First-principles data

Within DFT-r2SCAN, the (111) surface of L12 Ni3Pd in Pm-3m (6.3 Å film) is found to have a N(E) within ~0.2 eV of E_F of 0.925 states/eV per atom, an electron spin polarization in an energy window around E_F of -77.10 % and a largest single-site spin moment (m_max) of 1.022 μ_B.

Within DFT-PBEsol, the (110) surface of B2 NiAl in Pm-3m (8.1 Å film) is found to have a N(E) within ~0.2 eV of E_F of 0.494 states/eV per atom.

PbSiGe₂ in P3m1, #156 was studied in DFT-PBE, where its N(E) within ~0.2 eV of E_F equals 0.203 states/eV per atom.

Within DFT (LDA), the CaFeCoP₂ (1 0 0) surface in I4̄m2, #119 (5.7 Å film) (remark: doubtful) is found to have a N(E) within ~0.2 eV of E_F of 0.794 states/eV per atom.

Within DFT (LDA), the ordered NiGe₀.₅Si₀.₅ (0 1 0) surface in P2₁/m, #11 (5.1 Å film) is found to have a N(E) within ~0.2 eV of E_F of 0.464 states/eV per atom.

Within DFT-PBEsol, the (010) surface of ZrVSe4 in Pc (19.0 Å film) is found to have a N(E) within ~0.2 eV of E_F of 0.379 states/eV per atom, an electron spin polarization in an energy window around E_F of 93.02 % and a largest single-site spin moment (m_max) of 1.399 μ_B.

The (100) surface of TaVN2 in Imm2 (7.2 Å film) was studied in DFT-PBEsol, where its N(E) within ~0.2 eV of E_F equals 0.695 states/eV per atom.

Within DFT-PBEsol, CdI2-type PtSe₂ is found to have a N(E) within ~0.2 eV of E_F of 0.249 states/eV per atom and a Fermi-surface average of v_F of 4.865 10⁵ m/s.

the GdN (0 0 1) surface in Fm3̄m, #225 (7.3 Å film) was studied in DFT (LDA), where its N(E) within ~0.2 eV of E_F equals 0.031 states/eV per atom, its electron spin polarization in an energy window around E_F equals 36.37 % and its largest single-site spin moment (m_max) equals 6.802 μ_B.

A film, in (001) orientation, of HfSi (about 8 Å thick) was studied in DFT-PBE, where its N(E) within ~0.2 eV of E_F equals 0.757 states/eV per atom.

the L12 Fe₃Pd (1 1 1) surface in Pm3̄m, #221 (8.6 Å film) was studied in DFT-r2SCAN, where its N(E) within ~0.2 eV of E_F equals 1.122 states/eV per atom, its electron spin polarization in an energy window around E_F equals -69.19 % and its largest single-site spin moment (m_max) equals 3.152 μ_B.

the Fe₂Pt₃Ni (0 0 1) surface in P2/m, #10 (6.6 Å film) was studied in DFT-PBE, where its N(E) within ~0.2 eV of E_F equals 1.131 states/eV per atom, its electron spin polarization in an energy window around E_F equals -58.82 % and its largest single-site spin moment (m_max) equals 3.119 μ_B.